Calculations on Mo substituting for Nb in cubic pyrochlore calcium pyroniobate (1 of 8 replaced) with DFT-HSE06 yield a calculated gap between the highest occupied and lowest unoccupied levels of 1.632 eV, a net magnetic moment of the simulation cell (spin only) of 1 μB and a maximum local spin moment of 0.601 μB.
Calculations on Cd substituting for Ga (site 2 of 2) in InGa3As2Sb2 in C2 (1 in 12) with DFT-PBEsol yield a calculated gap between the highest occupied and lowest unoccupied levels of 0.000 eV.